Calculated properties

SCAN+rVV10 predicts that a Ge substitutional on As (Ge_As) in orthorhombic In₃AsSSe₂ [Pmn2₁] (substituted fraction x = 1/4) (remark: doubtful: it includes the strain energy of another functional's geometry) has a substitution energy of 1.22 eV.
Measurements on bulk Al2Cu (Al2Cu type, I4/mcm) find a band gap of 0 eV (a metal, no gap). HSE06 gives the monoclinic Al₂Cu (010) surface [P2₁/m] (5.6-Å-thick slab) a computed bandgap of 0.00 eV.
HSE06 gives the tetragonal HfMnAu₄ (101) surface [P4/mmm] (9.6-Å-thick slab) an E_vac − EF of 4.70 eV.
PBEsol gives rhombohedral BaLa₂RuO₆ [R3̄] a max. atomic spin moment ms of 1.240 Bohr magnetons.
r²SCAN+rVV10 predicts that orthorhombic CaNi₂P₄ [Fddd] has a heat of formation of -0.70 eV/atom.
PBEsol predicts that a Hf substitutional on Y (Hf_Y) in tetragonal Y₄SiSb₂ [I4̄2d] (substituted fraction x = 1/16) has a substitution energy of 1.12 eV.
r2SCAN predicts that the neutral Hf vacancy (V_Hf) (site 2 of 2) in monoclinic Hf₄Zr₃N₇ [C2/m] (42-atom simulation cell) has an average outward movement of the atoms coordinating the defect site of 0.120 angstrom and a largest host-atom relaxation distance of 0.123 angstrom.
r²SCAN+SOC predicts that the (10-10) surface of LaRuIn [P-62m] (19.3 Å film) has a DOS near EF (about ±0.2 eV) of 0.589 states/eV per atom.